DFT results

| Compound | Symmetry | Method | Mean distance from the Zn site to its 4 nearest neighbours [Å] |
|---|---|---|---|
| Zn$_2$Al$_3$GaTe$_8$ | C2 | DFT (r2SCAN) | 2.665 |